[DFT (r2SCAN)] bixbyite Y2O3, point defect N(O), charge -1, C1 symmetry, atom: the defect's N, with 4 Y as neighbours: Einstein frequency along the stiffest axis (all other atoms fixed) = 602 cm-1, second-highest vibrational wavenumber from the single-atom partial Hessian (all other atoms frozen) = 491 cm-1, lowest vibrational wavenumber from the single-atom partial Hessian (all other atoms frozen) = 457 cm-1
[LAK + Landauer transport] B at the Σ19 symmetric tilt GB with boundary plane (116) and tilt axis [1-10] in bcc Mo, interstitial solute, N/A = 3.27 nm⁻² (remark: the same calculation in r2SCAN missed its lab check on pure metals' clean boundaries; may not be converged): solute-induced increase in specific grain boundary resistance = 0.066 fΩ m², specific resistance = 0.962 fΩ m², ⟨R⟩, average electron reflection probability = 53.5 %, Landauer conductance per unit cross-sectional area = 0.5559 ×10¹⁵ S/m²